BaPt2GeSi in #129 by r2SCAN -> energy of formation -0.8 eV per atom
HoNi4As2 in P42/mnm by r2SCAN -> quadrupole coupling size (As) 50.5 MHz, highest NQR line (As) 27.4 MHz
K3Sc2NpTe6 in #12 by r2SCAN+rVV10 shifted to the HSE06 gap -> refractive index at 589 nm (perpendicular to the ab plane) 2.69, refractive index at 589 nm (at 4° from a) 3.28, refractive index at 589 nm (at 4° from b) 3.57
Sc6Ge2Te3S in #12 by r2SCAN -> states at Fermi level with spin-orbit coupling 0.38 per eV per atom
VCrAl in #12 by r2SCAN shifted to the HSE06 gap -> calculated onset above band gap 0.16 eV, onset of direct absorption at 10 per μm 0.99 eV, direct absorption at 589 nm 55 per μm, efficiency of an ideal solar cell 0.5 μm thick by direct absorption 17.8 %
SnTe3 in #63 by r2SCAN+rVV10 -> nearest neighbours (Sn–Te) 3.07 Å, nearest neighbours (Te–Te) 3.08 Å
TmCuAl in #189 by r2SCAN (remark: metallic, and in good metals electrons carry most of the heat) -> electronic thermal conductivity by Wiedemann Franz at 300 K 27 W/(m K), bulk over shear modulus 2.00, longitudinal sound speed 4.47 km/s, transverse sound speed 2.45 km/s, mean sound speed 2.73 km/s, Debye temperature 309 K, minimum lattice thermal conductivity 0.75 W/(m K)
Na3Cr2PaTe6 in #12 by r2SCAN+rVV10 -> sizes of spin moments (with spin-orbit coupling, Cr) 3.65 μB, sizes of spin moments (with spin-orbit coupling, Pa) 0.69 μB, net spin moment (with spin-orbit coupling) 7.95 μB per formula unit
NaCoPuCl6 in #163 by r2SCAN+U -> nearest neighbours (Co–Cl) 2.47 Å, nearest neighbours (Pu–Cl) 2.73 Å, nearest neighbours (Na–Cl) 2.85 Å
CaPt5Ge2 in #71 by r2SCAN -> interband ε2 (3 eV) 11, interband ε2 (5 eV) 6.5
ZrHSI in #160 by r2SCAN + spin-orbit coupling -> valence spin splitting 62 meV, conduction spin splitting 9 meV
BaSiTe3 in #2 by r2SCAN+rVV10 -> bulk over shear modulus 1.78, longitudinal sound speed 2.57 km/s, transverse sound speed 1.46 km/s, mean sound speed 1.62 km/s, Debye temperature 147 K, minimum lattice thermal conductivity 0.28 W/(m K)
MgAu2Zn in Fm-3m by r2SCAN -> mean Bader basin volume (Mg) 5.4 Å³, mean Bader basin volume (Au) 23.9 Å³, mean Bader basin volume (Zn) 12.4 Å³
FrHgPo in Immm by r2SCAN+rVV10 -> mean electron mass 0.11 electron masses
Ca3CuZn8 in #160 by r2SCAN -> energy of formation -0.2 eV per atom
Na3PaPu3Te8 in #166 by r2SCAN+rVV10 -> energy of formation -1.3 eV per atom